Calculations on interstitial O in monoclinic ZrO2 (P21/c) (net spin 1 μB at charge -1 and 0 μB at charge -2) with DFT-HSE06 (remark: one charge is never the lowest (negative U)) yield a (−/2−) defect level above the top of the valence band of 2.07 eV and a (−/2−) defect level below the bottom of the conduction band of 3.22 eV. With DFT-HSE06, we obtain for Sc replacing Y (ScY) in cubic yttrium(III) oxide (on the Y site with 6 O neighbours at a mean 2.28 Å, net spin 0 μB at charge 0 and 1 μB at charge -1) (remark: the host itself traps this carrier about as well) a (0/−) defect level above the top of the valence band of 5.42 eV and a (0/−) defect level below the bottom of the conduction band of 0.24 eV. Calculations on a Zn–vacancy defect pair (ZnAl–VO) in alpha-aluminium oxide (#167) (in its lowest form at each charge) with DFT-r2SCAN (remark: not checked against measurements) yield a (0/−) defect level above the top of the valence band of 3.18 eV, a pressure coefficient of ε(0/-1) − E_V of -3 meV/GPa and a pressure coefficient of the depth of the (0/-1) charge transition level below the conduction band edge of 52 meV/GPa. With DD-r2SCAN, we obtain for a La–Y defect pair (LaHf–YZr) in ordered Hf0.5Zr0.5O2 (#7) (an ordered alloy, in its lowest form at each charge) (remark: the pair may not be bound; not checked against measurements) a (0/2−) defect level above the top of the valence band of 1.36 eV, a pressure coefficient of ε(0/-2) − E_V of 5 meV/GPa and a pressure coefficient of the depth of the (0/-2) charge transition level below the conduction band edge of 9 meV/GPa. With DD-RSH-CAM, we obtain for an interstitial Fe atom (Fe_i) in normal spinel magnesium aluminum oxide (remark: a lower state may be missing; less sure for a partly filled d or f shell; a charge may not be stable; the host's gap may be too wide; this method missed its lab check) a (−/2−) defect level above the top of the valence band of 9.02 eV and a (−/2−) defect level below the bottom of the conduction band of 0.21 eV. With dielectric-dependent range-separated hybrid r2SCAN, we obtain for In on Se's site in free-standing monolayer 1T-PtSe2 (remark: such values missed their lab check) a (+/0) defect level above the top of the valence band of 0.69 eV, a (+/0) defect level below the bottom of the conduction band of 1.78 eV, an ε(+1/0) vs. vacuum of -5.75 eV, a (0/−) defect level above the top of the valence band of 1.60 eV, a (0/−) defect level below the bottom of the conduction band of 0.87 eV and an ε(0/-1) vs. vacuum of -4.84 eV. Calculations on Co replacing Si (CoSi) in 3C-silicon carbide (net spin 4 μB at charge -1 and 3 μB at charge -2) with DFT-r2SCAN (remark: the spin is unsure; this method missed its lab check) yield a (−/2−) defect level above the top of the valence band of 1.71 eV and a (−/2−) defect level below the bottom of the conduction band of 0.01 eV. Calculations on a C–vacancy defect pair (CO–VO) in monoclinic hafnium dioxide (on the O site with 3 Hf neighbours at a mean 2.08 Å and the O site with 3 Hf neighbours at a mean 2.08 Å, net spin 1 μB at charge +3 and 0 μB at charge +2, in a metastable form at charge +2) with DFT-r2SCAN (remark: it has rearranged away from the named sites; one charge is never the lowest (negative U); this method missed its lab check) yield a (3+/2+) defect level above the top of the valence band of 2.12 eV and a (3+/2+) defect level below the bottom of the conduction band of 2.47 eV. With DD-r2SCAN, we obtain for Ca replacing Sn (CaSn) in rutile stannic oxide (#136) (net spin 2 μB at charge +2 and 3 μB at charge +1, in a metastable form at charge +2) (remark: may be a broken-symmetry spin state; the spin is unsure) a (2+/+) defect level above the top of the valence band of 0.61 eV and a (2+/+) defect level below the bottom of the conduction band of 3.37 eV. With DFT-HSE06, we obtain for a S–Te defect pair (SSi–TeSi) in diamond cubic silicon (#227) (net spin 1 μB at charge +1 and 0 μB at charge 0) (remark: depends on the cell's size) a (+/0) defect level above the top of the valence band of 1.06 eV and a (+/0) defect level below the bottom of the conduction band of 0.07 eV. Calculations on a La–N defect pair (LaHf–NO) in hafnium orthosilicate (HfSiO4) (#141) (in its lowest form at each charge) with DFT-r2SCAN (remark: the pair may not be bound; not checked against measurements) yield a (−/2−) defect level above the top of the valence band of 2.26 eV, a pressure coefficient of ε(-1/-2) − E_V of 12 meV/GPa and a pressure coefficient of the depth of the (-1/-2) charge transition level below the conduction band edge of 13 meV/GPa. With r2SCAN with HSE06 band edges, we obtain for Ru replacing Zr (RuZr) in zirconium orthosilicate (ZrSiO4) (#141) (remark: less sure for a partly filled d or f shell; the host's gap may be too narrow) a (−/2−) defect level above the top of the valence band of 4.85 eV and a (−/2−) defect level below the bottom of the conduction band of 1.60 eV. Calculations on N replacing O (NO) in rhombohedral yttrium oxyfluoride with DD-RSH-CAM (remark: an unsure finite-size correction; the carriers may be the host's own; a charge may not be stable; the host's gap may be too wide; this method missed its lab check) yield a (5+/4+) defect level above the top of the valence band of 1.33 eV and a (5+/4+) defect level below the bottom of the conduction band of 7.20 eV. Calculations on an extra W atom in hydrogenated amorphous silicon carbide (SiC:H) with 42% H (mean over cells' lowest sites) with HSE06 on r2SCAN geometries (remark: not checked against measurements; the glass is a bond-switching model; an electronic state is unsure) yield a (2+/+) defect level above the top of the valence band of 0.18 eV and a (+/0) defect level above the top of the valence band of 0.97 eV. With DFT-r2SCAN, we obtain for a C–Li defect pair (C_O–Li_i) in α-quartz silicon dioxide (net spin 2 μB at charge +1 and 1 μB at charge 0, in a metastable form at charge 0) (remark: the pair isn't bound at some charges; this method missed its lab check) a (+/0) defect level above the top of the valence band of 2.58 eV and a (+/0) defect level below the bottom of the conduction band of 4.03 eV. With DFT-r2SCAN, we obtain for Tc replacing Ti (TcTi) in rutile (titania) (net spin 2 μB at charge +1 and 3 μB at charge 0) (remark: depends on the cell's size; this method missed its lab check) a (+/0) defect level above the top of the valence band of 0.97 eV and a (+/0) defect level below the bottom of the conduction band of 1.25 eV.